Computed values

| Formula | Symmetry | System | Theory | Remark | Result |
|---|---|---|---|---|---|
| quartz (SiO₂) | P3₂21, #154 | Ga_Si-Cuᵢ pair, charge +1, spin 1/2, about C1 symmetry, nucleus: Si with 4 O at 1.59 to 1.64 Å, 2.82 Å from the atom with the most spin | DD-PBE0 on HSE06 geometries | - | Voronoi spin population of the atom 0.001 electrons |
| reaction tmm* → CH2C(CH)CH2* + H* on Al/Cu-terminated η2-CuAl(001) (axes b < c < a) | - | tmm: trimethylenemethane | r2SCAN+rVV10//rev-vdW-DF2 | not checked against measurements | ΔrE for separately adsorbed species 1.00 eV |